Computed values

| crystal | space group | system | functional | remark | result |
|---|---|---|---|---|---|
| initially bare CoSi2(111), ending in a Si-Co-Si trilayer, after adsorbing 0.9 I per nm² | - | reaction 1/2 I2(g) → I(surface), 1.10 nm² cell | rev-vdW-DF2//r²SCAN+rVV10 | not checked against measurements | mean reaction energy (from zero up to this coverage) -1.45 eV |
| ZnTe | F-43m | Pb on Zn's site | DD-RSH-CAM | spin-orbit coupling matters here, and is left out | transition level above valence band (+2/+1) 0.39 eV; transition level below conduction band (+2/+1) 2.41 eV; transition level above valence band (+1/0) 0.85 eV; transition level below conduction band (+1/0) 1.95 eV |
| reaction Ir(C2H4)2(acac)(g) + 2 N2H4(g) → Ir(s) + 3/2 C2H4(g) + 4 HCN(g) + 2 CO(g) + 13/2 H2(g) | - | acac: acetylacetonate | CCSD(T) with measured sublimation enthalpies | - | reaction enthalpy at 298 K 4.52 eV |
| amorphous InGaO_x (In/Ga = 1/1) | - | O atom (bonded to 1 In and 2 Ga; 3.20 Å from the defect) at an O vacancy (charge +2; the missing O was bonded to 1 In and 2 Ga; nearest metals Ga at 2.1 Å, In at 2.3 Å, Ga at 2.4 Å, Ga at 3.0 Å and In at 3.5 Å) | DFT (r2SCAN) | not checked against measurements; a learned potential made the glass; without the cell's charged background, about 0.2 eV higher per unit of positive charge; with the core hole its sign may differ | initial-state O 1s binding-energy shift (relative to its element's mean in the defect-free film) 0.04 eV; initial-state O 1s binding-energy shift (relative to the same atom without the defect) -0.06 eV |